First-principles data

## amorphous In-Ga oxide (In:Ga = 3:1), O atom (bonded to 3 In; 3.89 Å from the defect) at an O vacancy (charge 0; the missing O was bonded to 3 In and 1 Ga; nearest metals In at 1.8 Å, In at 2.0 Å, Ga at 2.1 Å, In at 2.7 Å and Ga at 3.7 Å)
HSE06 on r²SCAN geometries results
remark: such values missed their lab check; a learned potential made the glass; it may ionize in a larger cell
NQCC C_Q for ¹⁷O: 5.21 MHz

## loss of the hmds ligand from gas-phase AsCl$_{2}$(hmds) to give AsCl$_{2}$, hmds: bis(trimethylsilyl)amido
ωB97M-V//ωB97X-D3(BJ) results
remark: not checked against measurements
BDE(0 K): 3.20 eV

## grain boundary diffusion of C along the Σ5 (310)[001] symmetric tilt grain boundary in fcc Cu
DFT-PBEsol results
remark: the same calculation in r2SCAN missed its lab check
E$_{segr}$ vs the solute in its ground-state site in bulk Cu (<0 = bound): -0.95 eV

## V_In near the interface of coherently strained In$_{0.5}$Ga$_{0.5}$As on InP(001), in In$_{0.5}$Ga$_{0.5}$As, 2.2 Å from interface 1, bonded to 4 As atoms
TASK results
remark: one site in one model; the defect moves or rebonds away from this site; not converged with the cell's size; the same calculation in HSE06 missed its lab check
effective correlation energy U for defect charge q = +1: 1.21 eV

## amorphous Ga-Zn oxide (Ga:Zn = 5:1), O atom (bonded to 3 Ga; 3.01 Å from the defect) at interstitial H (charge +1; as a hydroxyl; nearest metals Ga at 2.4 Å, Ga at 2.5 Å, Ga at 2.7 Å, Ga at 3.1 Å and Ga at 3.4 Å)
DFT (r2SCAN) results
remark: such values missed their lab check; a learned potential made the glass; includes a lasting rearrangement of the glass
NQCC C_Q for ¹⁷O: 6.36 MHz
η (EFG): 0.16

## rearrangement of Hf(NH)I4* into Hf(HI)NI3* on the Hf/N termination of HfN(100)
RPBE//rev-vdW-DF2 results
remark: this method puts whole depositions too far uphill
energy change of the surface reaction, each species adsorbed on its own: 1.97 eV

## amorphous Ga$_{2}$O$_{3}$, Ga atom (bonded to 4 O; 3.90 Å from the defect) at an O vacancy with one H 3.0 Å away (charge -1; as H on metal; the missing O was bonded to 3 Ga; the metals nearest to the vacant site are Ga at 1.0 Å, Ga at 1.8 Å, Ga at 2.5 Å, Ga at 3.0 Å and Ga at 3.2 Å)
DFT (r2SCAN) results
remark: not checked against measurements; a learned potential made the glass; metals trap two of the electrons; includes a lasting rearrangement of the glass; without the cell's charged background, about 0.2 eV higher per unit of positive charge; with the core hole its sign may differ
Ga 1s binding energy shift in the initial-state approximation, relative to the Ga mean in the pristine film: 0.27 eV
change in the atom's initial-state Ga 1s binding energy on introducing the defect: -0.17 eV

## bare β-Si3N4(10-10), etch step CH2F2(g) → CH2F (on 1 N) + F (on 1 Si), with the surface's N-Si parted (CH2F2 breaking its C-F bond), 1.32 nm² cell
r²SCAN+rVV10 results
slab HOMO energy vs. vacuum before the reaction step: -5.13 eV
LUMO level of the slab before the etch step (E$_{vac}$ = 0): -3.27 eV
outward dipole moment of the cell at the TS relative to the unreacted surface: 0.60 e Å